Task: estimate the TASK result for ZrPtS4 (space group P-1).
Answer: hole effective mass (harmonic mean over directions) 0.911 m₀